HSE06 gives HfPdTiZr [P4mm] a theoretical band gap of 0.0 eV. PBEsol predicts that FeNi3Al4 [P4/mmm] (+1.2% biaxial strain in the (100) plane) has a theoretical band gap of 0.0 eV. LDA gives ClH2HgN [Pmma] (uniaxial [010] strain of -1%) a theoretical band gap of 2.7 eV. PBEsol+SOC predicts that BiEr2Te [R-3m] (constrained to the Y2BiTe lattice) has a theoretical band gap of 0.0 eV. HSE06 predicts that CdIr7 [Fm-3m] has a theoretical band gap of 0.0 eV. vdW-DF3-opt2 predicts that BrCs4H3 [Pmmm] has a theoretical band gap of 2.4 eV. PBEsol gives Ba2CaSr [F-43m] a theoretical band gap of 0.0 eV. PBEsol predicts that Cu2MgS2Se2Sn [C2] (remark: doubtful: the gap is so narrow that the bands may be crossed or inverted) has a theoretical band gap of 0.1 eV.